Simulation summary

crystal, case, functional, ²⁷Al quadrupolar coupling constant [MHz], asymmetry parameter η, spin-up minus spin-down electron count in the atom's Voronoi cell [electrons], p-projected spin magnetization within the atom's PAW sphere [electrons]
bixbyite In2O3, "aluminum dopant on an indium site next to an aluminum dopant on an indium site, charge +1, spin 1/2, on the In site with 6 O at a mean 2.18 Å and the In site with 6 O at a mean 2.19 Å, about C1 symmetry, nucleus: Al with 5 O at 1.84 to 1.95 Å, part of the defect, 2.85 Å from the atom with the most spin", HSE06, 6.38, 0.14, -0.001, -0.001